Simulation summary

Si5Ge2C [P-42m] / LDA (remark: doubtful: it includes the strain energy of another functional's geometry) / mixing energy relative to Si$_{5}$Ge$_{3}$ and Si$_{5}$C$_{3}$ in the P$\bar{4}$3m structure: 131.6 meV per atom